According to DFT-PBE, MoP₃TaW (R3, #146) has a volume of 15.0 Å³/atom.